Calculations on HfSnSi2O8 (I-4m2, #119) with LDA (remark: doubtful: it includes the strain energy of another functional's geometry) yield an E_form of -3.0 eV per atom.